DFT results

Crystal	Symmetry	Functional	Result
Li3Ca2TaO6	No. 12	DFT-r2SCAN	mean Bader charge (Li) 0.90 e; mean Bader charge (Ca) 1.54 e; mean Bader charge (Ta) 2.93 e; mean Bader charge (O) -1.45 e
Rb2Cd3ZnF12	No. 166	DFT-r2SCAN	states at the Fermi level 0.24 per eV per atom
Sr2PdPtN	No. 123	DFT-r2SCAN	quadrupole coupling size (N) 0.245 MHz; highest NQR line (N) 0.184 MHz
CoNiZn2	No. 123	DFT-r2SCAN	net magnetic moment 0.37 μB per atom
NbS2	R-3m	r2SCAN+rVV10	elastic constant (C11) 157 GPa; elastic constant (C12) 40.5 GPa; elastic constant (C13) 11.5 GPa; elastic constant (C33) 50.9 GPa; elastic constant (C44) 6.4 GPa; elastic constant (C14) 0.0 GPa
BaY2Zn3	No. 123	DFT-r2SCAN	wavelength (dip in reflectance) 410 nm; reflectance (dip in reflectance) 45 %
Ag2Bi2O2SeS	P4mm	DFT-r2SCAN	nearest neighbours (Bi–O) 2.33 Å; nearest neighbours (Ag–S) 2.68 Å; nearest neighbours (Ag–Se) 2.79 Å
La2PBr2	No. 164	r2SCAN+rVV10	interband ε2 (0.5 eV) 0.03; interband ε2 (0.75 eV) 0.48; interband ε2 (1 eV) 0.55; interband ε2 (1.25 eV) 0.36; interband ε2 (1.5 eV) 0.90; interband ε2 (2 eV) 3.1